Calculated properties

formula; symmetry; case; theory; remark; result
Co3 V1; -; (0001) film, approximately 14 Å thick, with Fe on the outermost Co sites; DFT (PBEsol); doubtful; "D(E) averaged from about 0.2 eV below to about 0.2 eV above EF 1.085 states/eV per atom; spin polarization near the Fermi level -9.79 %; largest local magnetic moment (spin contribution) 1.978 μB"
Cu1 La1 Pd1 Sn2 (010) surface; No. 11; slab thickness = 11.1 Å; DFT (r2SCAN); -; D(E) averaged from about 0.2 eV below to about 0.2 eV above EF 0.517 states/eV per atom
scheelite-type calcium molybdate (001) surface; -; slab thickness = 8.5 Å; HSE06@PBE; -; ionisation energy 8.58 eV
Pu2Pt; Pnma; -; DFT-LDA; -; net magnetic moment μ 3.75 μB per atom
Cd2 La2 O2 P1 Sb1; No. 99; substitutional F on the O site, 1 in every 8 substituted; DFT (r2SCAN); -; substitutional energy 0.57 eV
Ba1 Bi1 Li1 (112̄0) surface; No. 194; slab thickness = 7.5 Å; hybrid DFT (HSE06); -; calculated minimum direct band gap 0.444 eV
Al5 Cu1 (110) surface; No. 47; slab thickness = 11.2 Å; MACE-MPA-0 (machine-learned potential); -; surface energy γ 0.71 J/m2
Cu1 Ge1 Ir1 S4; No. 74; substitutional Al on the Ge site, 1 in every 4 substituted; DFT (r2SCAN); -; substitutional energy -1.60 eV
La5 Si1 Te4 (110) surface; No. 87; slab thickness = 14.2 Å; r²SCAN+SOC; -; D(E) averaged from about 0.2 eV below to about 0.2 eV above EF 0.567 states/eV per atom
Al4 As1 Ga2 Sb5; No. 25; neutral Li interstitial defect, relative to the pure elements, supercell of 24 atoms; DFT (PBEsol); -; E_form 0.00 eV
YIr3AlB; P63/mmc; -; BEEF-vdW; -; E_f -0.56 eV atom⁻¹
Br1 Ca1 H1 S1; No. 186; -; B3LYP; -; "calculated largest Eg near the Fermi energy 5.553 eV; calculated energy separation between the highest filled and lowest empty states 5.553 eV"
ordered Hg₀.₂₅Zn₀.₇₅S₀.₂₅Te₀.₇₅; No. 156; neutral Zn-on-Te antisite (next to 4 Zn), relative to the pure elements, supercell of 32 atoms; PET-OMat-S (machine-learned potential); -; E_form 2.93 eV
HgC₄N₂H₄Br₂ (100) surface; No. 12; slab thickness = 17.9 Å; MS2; doubtful: it includes the strain energy of another functional's geometry; surface energy γ 0.06 J/m2
Ge1 Ru1 Ti1; No. 62; substitutional Si on the Ge site, 1 in every 8 substituted; hybrid DFT (HSE06); doubtful: the cell isn't fully relaxed; D(E) averaged from about 0.4 eV below to about 0.4 eV above EF 0.192 states/eV per atom
CsCl-type RuSi; Pm-3m; Zn substituting for Ru, 1 in 16; DFT (r2SCAN); -; "lattice constant a 2.920 Å; doped-site bond distance d_avg, averaged over the 8 nearest neighbours 2.556 Å; ΔV/V (per-atom volumes) 0.662 %"
Al1 Cs1 Te2 (100) surface; No. 140; slab thickness = 13.5 Å; DFT-LDA; doubtful: it includes the strain energy of another functional's geometry; surface energy γ 0.23 J/m2
Cu3 Ga2 Mg1 (101̄0) surface; No. 194; slab thickness = 3.6 Å; HISS; doubtful: it includes the strain energy of another functional's geometry; surface energy γ 1.30 J/m2
F2 O3 Sr4 (010) surface; No. 12; slab thickness = 5.4 Å; hybrid DFT (HSE06); -; ionisation energy 3.89 eV
Ag1 Cl6 Rb2 Rh1 (110) surface; No. 225; slab thickness = 7.0 Å; HSE12s; -; ionisation energy 7.43 eV
Ca6 Mg2 O1; No. 225; -; DFT (PBEsol); -; bulk modulus B 30 GPa
Al1 Se8 W4 (001) surface; No. 216; slab thickness = 15.2 Å; r²SCAN+D3(BJ)+SOC; doubtful: it includes the strain energy of another functional's geometry; surface energy γ 0.62 J/m2
Ge2HfTiO6; R3m; -; hybrid DFT (HSE06); -; "calculated largest Eg near the Fermi energy 3.419 eV; calculated energy separation between the highest filled and lowest empty states 3.419 eV"
Se1 Te2; -; neutral Se-on-Te antisite (3-fold site) in a sheet, 48-atom simulation cell, Se-rich chemical potentials; DFT (r2SCAN); -; E_form 0.02 eV
ScRh2Sn; P4/mmm; -; DFT (r2SCAN); -; "elastic stiffness c33 219.1 GPa; elastic stiffness c44 63.58 GPa; Hill-averaged Poisson ratio 0.337; longitudinal sound speed in the polycrystalline material 5.173 km s⁻¹; transverse wave speed cT in a polycrystalline solid 2.564 km s⁻¹; elastic Debye temperature θD 336.6 K"
N2 O1 Ta1 Y1 (100) surface; No. 62; slab thickness = 11.4 Å; hybrid DFT (HSE06); -; "average nearest-neighbour interatomic distance 2.007 Å; film thickness t from the outermost nuclear positions 10.47 Å; minimum distance between any two atoms 1.870 Å"
C1 Cr1 Mo2 N2; No. 187; -; mBEEF; -; D(E) averaged from about 0.2 eV below to about 0.2 eV above EF 0.581 states/eV per atom
Ba₂AlNbO₆ (barium aluminum niobate); No. 225; substitutional Sn on the Nb site, 1 in every 4 substituted; DFT (r2SCAN); doubtful; "net spin magnetisation per cell 0.332 μB; largest local magnetic moment (spin contribution) 0.032 μB"
Cu1 Ni3; No. 12; substitutional Zn on the Cu site, 1 in every 9 substituted; DFT (PBEsol); doubtful; net spin magnetisation per cell 14.07 μB
Ru2Co3Ni2; R3m; (11-20) surface, 3.8 Å film; DFT (PBEsol); -; calculated energy gap 0.00 eV
ordered Ga₀.₅Al₀.₅Se₀.₅S₀.₅; No. 156; sheet, number of layers: 4; HSE06+D3; doubtful; electron affinity 3.21 eV
ScPtPdNi; Pmmm; Fe substituting for Pd, 1 in 8; DFT (r2SCAN); -; substitutional energy 0.78 eV